First-principles data

Calculations on lawrencite (iron(II) chloride) (R-3m, rhombohedral) with revPBE+D3 (remark: D3 may have made this false) yield a site-resolved spin magnetic moment of Fe of 3.48 μ_B. In the lab, it shows an ordered moment of 4.4 μB (hexagonal, for Fe, neutron diffraction).